Calculated properties

rev-vdW-DF2 run on MeSO3H adsorbed on Mo(110), with half a layer of O in threefold hollows (2×1), coverage 0.89 per nm², intact (remark: at best metastable, as a reacted form is lower in r2SCAN+rVV10) finished: shortest bond from adsorbate O to surface Mo = 2.24 Å
rev-vdW-DF2 run on Hf(OiPr)4 adsorbed on bare β-Mo2N(001), coverage 0.69 per nm², intact (remark: the surface is metastable, as it has a lower form) finished: shortest bond from adsorbate O to surface Mo = 2.16 Å